{"compound": "AuSbO₂", "space_group": "R3̄m", "method": "DFT-PBE", "average volume per atom [A^3/atom]": 23.1}
{"compound": "pyrochlore Cd₂Sb₂O₇", "lab value": "a = 10.18 Å (cubic, romeite type)", "method": "DFT-PBEsol", "a-axis lattice constant [Å]": 10.33, "theoretical density [g/cm3]": 7.002, "mean nearest-neighbor separation [Å]": 2.051}
{"compound": "BiAs", "space_group": "R3m", "method": "DFT-PBEsol", "average volume per atom [A^3/atom]": 27.1}
{"compound": "copper indium gallium oxide Cu₂InGaO₄", "space_group": "P2/m", "system": "-3% uniaxial strain along [100], other dimensions held", "method": "DFT (LDA)", "E_strain [meV/atom]": 8.526, "uniaxial stress (+ tensile, − compressive) [GPa]": -7.380}
{"compound": "aluminum hafnium titanium oxide Al₄HfTiO₁₀", "space_group": "Amm2", "system": "+1.2% biaxial strain in the (001) plane", "method": "DFT-r2SCAN", "average volume per atom [A^3/atom]": 10.7}
{"compound": "hafnium zirconium oxide HfZrO₄", "space_group": "P2₁", "method": "MACE-MPA-0 (machine-learned potential)", "heat of formation [eV atom⁻¹]": -3.61}
{"compound": "Ga₃Al₄PAs₆", "space_group": "Cm", "system": "+2% biaxial strain in the (100) plane", "method": "DFT-PBE", "E_strain [meV/atom]": 8.160, "half-trace of the in-plane stress tensor (compression negative) [GPa]": 2.793}
{"compound": "SnGeO₄", "space_group": "Cmmm", "system": "+3% uniaxial strain along [001]", "method": "HSE06@PBE", "calculated bandgap energy [eV]": 2.15}
{"compound": "magnesium lanthanum lutetium oxide MgLaLuO₄", "space_group": "I4mm", "system": "at 3 GPa", "method": "DFT-PBEsol", "me* [m₀]": 0.53}
{"compound": "aluminum nitride AlN", "space_group": "Fm3̄m", "method": "DFT-PBE", "energy relative to zinc blende [meV/atom]": 140.3}
{"compound": "calomel (HgCl)", "lab value": "formation enthalpy = -265.22 kJ/mol for Hg2Cl2 (298 K)", "method": "r2SCAN+D3(BJ)", "heat of formation [eV atom⁻¹]": -0.71}
{"compound": "SiGe", "space_group": "Cm", "system": "+3% biaxial strain in the (001) plane", "method": "CHGNet 0.3.0 (machine-learned potential)", "average volume per atom [A^3/atom]": 22.6}
{"compound": "intermetallic Nb₂Ta₃Ru₃", "space_group": "R3̄m", "system": "at 12 GPa", "method": "PET-OMat-S (machine-learned potential)", "average volume per atom [A^3/atom]": 16.1}
{"compound": "HgTe", "space_group": "P3221", "system": "+0.75% biaxial strain in the (0001) plane", "method": "DFT-PBEsol", "(0001) out-of-plane strain [%]": -0.673}
{"compound": "SrCaTi2O6", "space_group": "P4/mmm", "system": "at 7.5 GPa", "method": "DFT-PBE", "average volume per atom [A^3/atom]": 11.5}
{"compound": "lead mercury tin telluride Pb₂HgSn₂Te₅", "space_group": "P4mm", "system": "at 4 GPa", "method": "DFT-r2SCAN", "a-axis lattice constant [Å]": 4.329, "lattice parameter c [Å]": 15.69, "theoretical density [g/cm3]": 8.419, "mean nearest-neighbor separation [Å]": 3.030, "minimum first-shell coordination distance d_min of Pb [Å]": 3.015, "longest Pb bond length in the first coordination shell [Å]": 3.408}
{"compound": "RuFeTe2Se2", "space_group": "P2/m", "system": "+1.5% biaxial strain in the (100) plane", "method": "DFT-r2SCAN", "remark": "doubtful", "average volume per atom [A^3/atom]": 20.3}
{"compound": "LiAg₃Cl₂Br₂", "space_group": "P4mm", "system": "+2% uniaxial strain along [100]", "method": "DFT-PBE", "average volume per atom [A^3/atom]": 23.0}
{"compound": "ruthenium cobalt platinum silicide RuCo₂PtSi₈", "space_group": "R3m", "method": "DFT (LDA)", "D(E) averaged from about 0.4 eV below to about 0.4 eV above EF [states/eV per atom]": 0.348}
{"compound": "intermetallic AgCu₂In", "space_group": "P3m1", "method": "DFT-r2SCAN", "remark": "doubtful", "D(E) averaged from about 0.4 eV below to about 0.4 eV above EF [states/eV per atom]": 0.243}
{"compound": "Pb2ZrNbO6", "space_group": "R3m", "method": "MACE-MPA-0 (machine-learned potential)", "bulk elastic modulus [GPa]": 113}
{"compound": "Mg6ZnO7", "space_group": "R-3m", "system": "+2% uniaxial strain along [11-20], other dimensions held", "method": "DFT-PBEsol", "me* [m₀]": 0.40}
{"compound": "Pb2TiSnO6", "space_group": "I4/m", "system": "at 8 GPa", "method": "PET-MAD-S 1.6 (machine-learned potential)", "average volume per atom [A^3/atom]": 12.3}
{"compound": "magnesium cadmium zinc oxide Mg₂CdZnO₄", "space_group": "Pm", "method": "WC", "harmonic mean of the directional hole effective masses [m₀]": 0.817}